Computed values

[r2SCAN] Cd3Hg3S2Te4 (Pm, No. 6), substitutional Cl impurity at the Te site (site 2 of 4), sublattice concentration 1/8: ΔE_sub = -0.41 eV
[PBEsol] Sc3InO6 (R-3), Pb substituting for Sc (site 1 of 2), 1 in 12: ΔE_sub = 7.78 eV
[r²SCAN+rVV10] delafossite PdCoO2, substitutional Li impurity at the Co site, sublattice concentration 1/7: ΔE_sub = -0.02 eV
[HSE06] SrCaZnPAs (Cmc21), In substituting for Zn, 1 in 6 (remark: doubtful: it includes the strain energy of another functional's geometry): ΔE_sub = 1.44 eV
[r²SCAN+SOC] Nb2CuCS2 (P3m1, No. 156), substitutional Sn impurity at the Nb site (3-fold site), sublattice concentration 1/8: ΔE_sub = 5.01 eV
[r²SCAN+rVV10] NaBa3RuO6 (R-3c, No. 167), substitutional Co impurity at the Ru site, sublattice concentration 1/4 (remark: not the ground state): ΔE_sub = 1.91 eV
[PBEsol] AuSnSb (R3), Pt substituting for Au (site 1 of 3), 1 in 12: ΔE_sub = -0.75 eV
[PET-OMAD-S+D3(BJ) (machine-learned potential)] magnesium sesquicarbide (C2/m, No. 12), substitutional N impurity at the C site (5-fold site), sublattice concentration 1/36: ΔE_sub = -1.84 eV